{"compound": "a-In–Ga–Zn–O with cation ratio In:Ga:Zn = 4:1:1", "system": "O atom (bonded to 3 In; 3.23 Å from the defect) at an O vacancy (charge 0; the missing O was bonded to 4 In; nearest metals In at 1.8 Å, In at 2.0 Å, In at 2.4 Å, In at 2.7 Å and In at 3.6 Å)", "method": "r²SCAN", "remark": "such values missed their lab check; a learned potential made the glass; it may ionize in a larger cell", "¹⁷O quadrupolar coupling constant C_Q [MHz]": 4.28, "quadrupolar asymmetry parameter ηQ": 0.51}
{"compound": "AlAs", "system": "aluminum-site titanium (Ti_Al), most favourable atomic arrangement for each defect charge", "method": "HSE06", "remark": "not checked against measurements", "(+1/0) charge transition level above the VBM at -1.5% hydrostatic volume change [eV]": 0.665, "(+1/0) charge transition level above the VBM at +1.5% hydrostatic volume change [eV]": 0.628, "Ev-referenced +1/0 charge-state transition energy at -2% biaxial strain in the (001) plane, most favourable orientation [eV]": 0.564, "Ev-referenced +1/0 charge-state transition energy at +2% biaxial strain in the (001) plane, most favourable orientation [eV]": 0.470, "CTL (+1/0) from the valence band edge at -1% strain, [110] uniaxial loading, most favourable orientation [eV]": 0.583, "CTL (+1/0) from the valence band edge at +1% strain, [110] uniaxial loading, most favourable orientation [eV]": 0.605}
{"compound": "4H-SiC", "system": "complex of a carbon self-interstitial and antisite carbon on the silicon sublattice (Cᵢ–C_Si), 4H polytype, charge +1, spin 1/2, on the quasi-cubic site of Si, about Cs symmetry, nucleus: Si with 4 C at 1.87 to 1.89 Å, 2.75 Å from the atom with the most spin, mean of 2 alike", "method": "HSE06", "remark": "the isotropic part lacks core polarization", "²⁹Si A-tensor principal component of least magnitude [MHz]": -53.1, "²⁹Si principal hyperfine coupling constant (intermediate in magnitude) [MHz]": -53.7, "²⁹Si A-tensor eigenvalue of greatest magnitude [MHz]": -68.3}
{"compound": "AlN", "system": "complex of aluminum-site silicon and aluminum-site lithium (Si_Al–Li_Al), q = 0, S = 1/2, approximately C1 symmetry", "method": "r²SCAN on HSE06 geometries", "sum of Al atomic spin populations [electrons]": 0.00, "sum of Li atomic spin populations [electrons]": 0.02, "sum of N atomic spin populations [electrons]": 0.98, "sum of Si atomic spin populations [electrons]": 0.00}
{"compound": "Ga-Zn-O in the amorphous phase (Ga:Zn at. ratio 1:1)", "system": "Ga atom (bonded to 4 O at 1.82 to 1.89 Å), defect-free, melt-quenched sample 5", "method": "r²SCAN with semicore states", "remark": "such values missed their lab check; a learned potential made the glass", "⁷¹Ga quadrupole coupling C_Q (eQV_zz/h) [MHz]": 15.8}
{"compound": "a-In–Ga–Zn–O with cation ratio In:Ga:Zn = 2:1:1", "system": "O atom (neighbours Ga at 1.91 Å (which has 4 O), In at 2.21 Å (5 O), In at 2.22 Å (6 O), In at 2.29 Å (6 O); 3.23 Å from the defect) at an O vacancy holding one H (charge 0; as H on metal; the missing O was bonded to 2 In and 1 Ga; nearest metals In at 1.7 Å, Ga at 2.0 Å, In at 2.2 Å, Zn at 3.8 Å and In at 3.9 Å)", "method": "HSE06 on r²SCAN geometries", "remark": "not checked against measurements; a learned potential made the glass; it may ionize in a larger cell; this form is never the stable one in HSE06", "isotropic hyperfine interaction constant of the ¹⁷O nucleus [MHz]": -75.0, "smallest-magnitude principal value of the ¹⁷O hyperfine tensor [MHz]": -62.0, "principal ¹⁷O HFCC (middle in magnitude) [MHz]": -62.0, "¹⁷O hyperfine principal value (largest in magnitude) [MHz]": -101}
{"compound": "In-Zn-O in the amorphous phase (In:Zn at. ratio 2:1)", "system": "In atom (bonded to 6 O at 2.13 to 2.37 Å), defect-free, melt-quenched sample 8", "method": "LAK on r²SCAN geometries", "remark": "such values missed their lab check, which had only other elements; a learned potential made the glass", "¹¹⁵In NMR quadrupolar coupling parameter C_Q [MHz]": 154}
{"compound": "CHCOH adsorbed on Al/Ru-terminated RuAl(110)", "method": "detailed balance with unit sticking on r²SCAN+rVV10//rev-vdW-DF2", "remark": "the same calculation in rev-vdW-DF2 missed its lab check on binding energies; the slab's lower magnetic state isn't used", "log₁₀ of the desorption rate coefficient in s⁻¹ at 200 °C": -21.0, "log₁₀ of the desorption rate coefficient in s⁻¹ at 300 °C": -14.2, "log₁₀ of the desorption rate coefficient in s⁻¹ at 400 °C": -9.4}
{"compound": "tetragonal ZrSiO₄", "space_group": "I4₁/amd, no. 141", "system": "complex of silicon-site phosphorus and silicon-site aluminum (P_Si–Al_Si), Cs-symmetric defect, net charge 0", "method": "HSE06 at r²SCAN's lattice", "interatomic distance d_P–O from the defect P, averaged over 4 adjacent O atoms [Å]": 1.538}
{"compound": "In-Ga-O in the amorphous phase (In:Ga at. ratio 2:1)", "system": "O atom (bonded to 2 In and 1 Ga; to 3 In and 1 Ga without the defect; 2.10 Å from the defect) at an O vacancy (charge +2; the missing O was bonded to 3 In and 1 Ga; nearest metals Ga at 1.8 Å, In at 2.1 Å, In at 2.1 Å, In at 2.6 Å and Ga at 3.8 Å)", "method": "LAK on r²SCAN geometries", "remark": "such values missed their lab check; a learned potential made the glass; includes a lasting rearrangement of the glass", "¹⁷O quadrupolar coupling constant C_Q [MHz]": 5.18}
{"compound": "a-In–Ga–Zn–O with cation ratio In:Ga:Zn = 5:1:3", "system": "O atom (bonded to 4 In; to 3 In without the defect; 3.59 Å from the defect) at an O vacancy holding one H (charge -1; as H on metal; the missing O was bonded to 3 In and 1 Zn; nearest metals In at 2.0 Å, In at 2.0 Å, Zn at 2.3 Å, In at 2.5 Å and In at 3.7 Å)", "method": "LAK on r²SCAN geometries", "remark": "such values missed their lab check; a learned potential made the glass; it may ionize in a larger cell; metals trap two of the electrons, and in HSE06 such forms are almost never as stable as charge +1", "¹⁷O quadrupolar coupling constant C_Q [MHz]": 2.83}
{"compound": "near-interface Ga vacancy in a pseudomorphic Al₀.₂₅Ga₀.₇₅N/GaN(0001) heterostructure", "system": "1.6 Å into the Al0.25Ga0.75N from interface 1, the Ga face, (0001), of GaN against Al0.25Ga0.75N, at a site bonded to 4 N, Fermi level at the VBM of GaN, against α-Ga", "method": "r²SCAN", "remark": "one site in one model; a broken-symmetry spin state; not checked against measurements", "E_f (q = +1) [eV]": 7.40}
{"compound": "Si(100)-(2×1), with one Br on each dimer atom", "system": "Cl atom (in Cl2MoO2; bonded to Mo; one of 2 alike) of reacted MoO2Cl2 (turned into BrCl2MoO2 (with Br from the slab, on Si)), coverage 0.85 per nm²", "method": "HSE06 ΔSCF on r²SCAN+rVV10 geometries", "remark": "not checked against measurements; other products may be lower; less sure, as electrons probably drifted into a level that the hole pulls down", "Cl 2p3/2 core-level shift (CLS) from the line of Cl bound to Mo in gas-phase MoO₂Cl₂ [eV]": -2.95}
{"compound": "sphalerite (ZnS)", "system": "zinc-site ruthenium (Ru_Zn), chemical potentials referenced to the elemental phases", "method": "rev-vdW-DF2 with HSE06 band edges", "remark": "not checked against measurements", "formation energy for EF in the middle of the band gap [eV]": 3.64, "favored charge state for the Fermi level at the gap center [e]": 0.00}
{"compound": "In-Zn-O in the amorphous phase (In:Zn at. ratio 5:1)", "system": "O atom (bonded to 4 In; 3.53 Å from the defect) at an O vacancy (charge +2; the missing O was bonded to 3 In; nearest metals In at 2.5 Å, In at 2.6 Å, In at 2.6 Å, In at 3.4 Å and In at 3.4 Å)", "method": "r²SCAN", "remark": "not checked against measurements; a learned potential made the glass; without the cell's charged background, about 0.2 eV higher per unit of positive charge; with the core hole its sign may differ", "initial-state O 1s core-level binding energy shift relative to the O average in the defect-free film [eV]": 0.47, "initial-state O 1s core-level shift (CLS) from the same atom's binding energy in the pristine structure [eV]": 0.21}
{"compound": "gaseous LaCl3(NMe3)", "system": "name: trichloro(trimethylamine)lanthanum", "method": "G0W0@ωB97X-D3(BJ)//ωB97X-D3(BJ)", "remark": "not checked against measurements", "BE of occupied level 7 (levels counted from the highest, degeneracies grouped) [eV]": 14.3, "BE of occupied level 8 (levels counted from the highest, degeneracies grouped) [eV]": 14.6, "BE of occupied level 9 (levels counted from the highest, degeneracies grouped) [eV]": 15.4, "BE of occupied level 10 (levels counted from the highest, degeneracies grouped) [eV]": 17.3, "BE of occupied level 11 (levels counted from the highest, degeneracies grouped) [eV]": 17.6, "BE of occupied level 12 (levels counted from the highest, degeneracies grouped) [eV]": 21.1}
{"compound": "W(110)/a-SiO₂/W(110) stack with 1.8 extra O atoms per nm²", "system": "W atom (bonded to 2 O at 2.10 to 2.18 Å and 8 W at 2.66 to 3.21 Å; bonded to the added O; in the electrode's outer plane) at interstitial O (1.2 Å outside the electrode's outer plane) in a stack", "method": "r²SCAN ΔSCF", "remark": "atoms' shifts narrowly missed their lab check; one small model of the interface; the stack has a lower, rebuilt form", "W 4f7/2 XPS peak position in binding energy (EF = 0, calibrated to one measured peak) [eV]": 31.45, "W 4f BE shift vs. the mean BE inside the defect-free electrode [eV]": 0.34}
{"compound": "subsurface interstitial H under the TiN(100) surface", "system": "1.4 H atoms/nm², most stable site 2.15 to 4.3 Å deep", "method": "rev-vdW-DF2", "remark": "this method missed its lab check on pure metals", "hydrogen absorption energy E_abs referenced to gas-phase 1/2 H₂ (negative values are exothermic) [eV]": 2.36}
{"compound": "N* on Ir(111) with 3.9 pre-adsorbed N* per nm²", "system": "A = 1.03 nm²", "method": "rev-vdW-DF2", "remark": "this method missed its lab check on clean surfaces", "energy of formation from NH₃(g) and H₂(g) [eV]": 1.02, "change in adsorbate binding energy from the clean surface (positive = weakened, negative = strengthened) [eV]": 0.52}
{"compound": "interstitial F at the coincidence interface of Si-terminated CoSi2(111) with bcc Ta(110)", "system": "one impurity atom per 1.22 nm², near-coincidence match of 5:8 surface cells, in-plane rotation 24.7°, misfit accommodated by straining the tantalum 0.5% and -1.5%", "method": "RPBE", "remark": "not checked against measurements; an idealized interface, with no sites tried inside the Ta", "segregation energy from its most stable form, which pushes one Co off its site into an interstice, in bulk CoSi2 (negative if bound) (most stable site) [eV]": -0.83}
{"compound": "Ga-Zn-O in the amorphous phase (Ga:Zn at. ratio 2:1)", "system": "O atom (neighbours Ga at 1.92 Å (which has 4 O), Ga at 2.00 Å (4 O), Ga at 2.05 Å (5 O), Zn at 2.20 Å (4 O); 2.88 Å from the defect) at an O vacancy (charge +1; the missing O was bonded to 3 Ga; nearest metals Ga at 1.6 Å, Ga at 2.1 Å, Ga at 2.2 Å, Ga at 3.1 Å and Zn at 3.3 Å)", "method": "HSE06 on r²SCAN geometries", "remark": "a learned potential made the glass; this form is never the stable one in HSE06", "local s spin magnetization inside the PAW sphere [electrons]": 0.004, "np↑ − np↓ within the atomic PAW sphere [electrons]": 0.044}
{"compound": "rhombohedral LaAlO₃", "system": "complex of interstitial hydrogen and aluminum-site silicon (Hᵢ–Si_Al), charge state 0", "method": "r²SCAN", "remark": "such values missed their lab check, which had only other elements", "average change in lanthanum 3d binding energy from its perfect-crystal value for 2 atoms 2.4 Å from the defect center (initial-state approximation) [eV]": -0.46, "Al 2p binding energy shift relative to defect-free bulk in the initial-state approximation (single atom 2.7 Å from the defect centre) [eV]": 0.25, "La 3d binding energy shift relative to defect-free bulk in the initial-state approximation (single atom 3.3 Å from the defect centre) [eV]": -0.40, "Al 2p binding energy shift relative to defect-free bulk in the initial-state approximation (single atom 4.2 Å from the defect centre) [eV]": -0.04, "La 3d binding energy shift relative to defect-free bulk in the initial-state approximation (single atom 5.1 Å from the defect centre) [eV]": -0.43}
{"compound": "theta-Al₂O₃", "system": "aluminum-site magnesium (Mg_Al), charge 0, spin 1/2, on the Al site with 6 O at a mean 1.93 Å, about C1 symmetry, nucleus: O with 3 Al at 1.77 to 1.89 Å, 3.08 Å from the atom with the most spin", "method": "HSE06", "remark": "HSE06, which gave the structure, may spread the hole too far", "¹⁷O A_iso [MHz]": -2.80, "anisotropic part b of the ¹⁷O hyperfine interaction (A∥ = a_iso + 2b) [MHz]": -3.69, "e²qQ/h for ¹⁷O [MHz]": 2.72, "electric field gradient asymmetry parameter": 0.28, "Voronoi spin population of the atom [electrons]": 0.019, "integrated s spin density inside the atomic PAW sphere [electrons]": 0.001}
{"compound": "cubic Y2O3", "space_group": "Ia-3", "system": "Ge on Y's site next to N on O's site, in its lowest form at each charge", "method": "HSE06", "remark": "its two charges lie on unlike sites or axes; not checked against measurements", "(0/-2) charge transition level above the VBM at -1.5% hydrostatic volume change [eV]": 4.302, "(0/-2) charge transition level above the VBM at +1.5% hydrostatic volume change [eV]": 4.017, "Ev-referenced 0/-2 charge-state transition energy at -2% biaxial strain in the (001) plane, most favourable orientation [eV]": 4.325, "Ev-referenced 0/-2 charge-state transition energy at +2% biaxial strain in the (001) plane, most favourable orientation [eV]": 3.931, "CTL (0/-2) from the valence band edge at -1% strain, [110] uniaxial loading, most favourable orientation [eV]": 4.184, "CTL (0/-2) from the valence band edge at +1% strain, [110] uniaxial loading, most favourable orientation [eV]": 4.118}